Sn2Si5C6Ge (Cm)
functional: mBEEF
average DOS within approximately ±0.4 eV of the Fermi level: 0.091 states/eV per atom

Sc2RuGeSi (C2/m)
functional: DFT (PBEsol)
formation energy from the elements: -0.93 eV/atom

Pt2NiAgAl6 (P3m1)
functional: EAM (force field)
volume per atom: 16.8 A^3/atom

Nb4Ir3Rh (Pmmm), neutral vacant Ir site (Va(Ir)) (next to 2 Ir, 8 Nb and 2 Rh), 32 atoms per supercell
functional: r2SCAN meta-GGA
average DOS within approximately ±0.4 eV of the Fermi level: 0.806 states/eV per atom

Cr2GaSe4 (Fd-3m)
functional: DFT (PBEsol)
a-axis length: 10.53 Å

ZrTi2Sn2Se10 (C2/m)
functional: HSE06+D3(BJ)
remark: doubtful: it includes the strain energy of another functional's geometry
formation energy from the elements: -0.95 eV/atom

Mg2Pt3Pd8 (P-1), (010) surface plane, film thickness 17.7 Å
functional: r2SCAN meta-GGA
surface energy γ: 1.73 J/m2

Ga4NPAs2 (P-4m2), neutral N interstitial, 32-atom cell
functional: r2SCAN meta-GGA
total magnetic moment per cell: 1 μB
maximum spin magnetic moment on a single atom: 0.234 μB

strontium orthostannate (Cmce), Pb dopant on a Sr site (Pb(Sr)), 1 out of 8
functional: DFT-LDA
remark: doubtful: it includes the strain energy of another functional's geometry
ΔE_sub: 4.13 eV

MgRuIrGe (F-43m)
functional: MS1
average DOS within approximately ±0.2 eV of the Fermi level: 0.342 states/eV per atom
mean carrier speed at the Fermi energy: 7.284 10⁵ m/s

Ca2HgI4 (R-3m), neutral Ca vacancy, 28-atom cell, from the pure elements
functional: rVV10
formation energy: 5.37 eV

Ta2Co (I4/mcm), (100) surface plane, film thickness 12.1 Å
functional: SG4
work function: 3.57 eV